Computed values

Q: What does DD-PBE0 on HSE06 geometries give for an Ir-for-Al substitution (IrAl) in alpha-Al2O3 (charge +2, spin 1, about C1 symmetry, nucleus: O with 3 Al at 1.88 to 2.04 Å and 1 Ir at 1.95 Å, 1.95 Å from the atom with the most spin) (remark: the sign means little, as η is near 1)?
A: The ¹⁷O nuclear quadrupole coupling e²Qq/h is -5.58 MHz.